Calculated properties

thermal ALD of tungsten on the (110) surface of W from bis(cyclopentadienyl)tungsten dihydride and then N2H4, doses: 10 Pa for 2 s then 100 Pa for 10 s, with 5 s purges | a mean-field microkinetic model on rev-vdW-DF2 (worse than guessing on published processes) (remark: this model missed its lab check; the precursor already loosens a ligand as it lands; the model has no sink for the precursor's carbon, so any that stays limits growth; saturation is unsure, as dense layers rebuild the surface; no growth of W, with solid C favoured; that may be false, as this functional puts deposition too far uphill) | net W growth per cycle (100 °C) 0.00 atoms/nm² | net W growth per cycle (200 °C) 0.00 atoms/nm² | net W growth per cycle (300 °C) 0.00 atoms/nm²